Simulation summary

Cu2MoO4 (Fddd), N on O's site by the study of a defect (r2SCAN, along one configuration coordinate) -> HR factor of the defect 4.1, RT width of the acceptor PL band 0.31 eV
Al7GaN8 (Cm), Be substituting for Al (Be_Al) by the study of a defect (r2SCAN, along one configuration coordinate) -> HR factor of the defect 17.0, RT width of the acceptor PL band 0.678 eV
β-gallium sesquiselenide (Cc), As substituting for Se (As_Se) by the study of a defect (r2SCAN, along one configuration coordinate) -> HR factor of the defect 24.5, RT width of the acceptor PL band 0.37 eV
Ag2CdSnSeS3 (Cm), Pd on Ag's site by the study of a defect (r2SCAN+rVV10, along one configuration coordinate) -> HR factor of the defect 6.3, RT width of the acceptor PL band 0.22 eV
Ag2CdSSe3Si (Cm), As substituting for Se (As_Se) by the study of a defect (r2SCAN+rVV10, along one configuration coordinate) -> HR factor of the defect 6.6, RT width of the acceptor PL band 0.24 eV
carbon dioxide (P42/mnm), N substituting for O (N_O) by the study of a defect (r2SCAN+rVV10, along one configuration coordinate) (remark: relaxed again to a volume 9% smaller than its try's) -> HR factor of the defect 2.6, RT width of the acceptor PL band 0.589 eV
GeSc2Se4 (Fd-3m), As substituting for Se (As_Se) by the study of a defect (r2SCAN+rVV10, along one configuration coordinate) -> HR factor of the defect 7.7, RT width of the acceptor PL band 0.23 eV
Cl8Mg3Tl2 (C2/m), S substituting for Cl (S_Cl) by the study of a defect (r2SCAN+rVV10, along one configuration coordinate) -> HR factor of the defect 31.6, RT width of the acceptor PL band 0.518 eV
S3Sb4Se3 (Pmc21), Sn substituting for Sb (Sn_Sb) by the study of a defect (r2SCAN+rVV10, along one configuration coordinate) -> HR factor of the defect 21.4, RT width of the acceptor PL band 0.32 eV
orthorhombic potassium metaaluminate, Be substituting for Al (Be_Al) by the study of a defect (r2SCAN, along one configuration coordinate) -> HR factor of the defect 16.6, RT width of the acceptor PL band 0.76 eV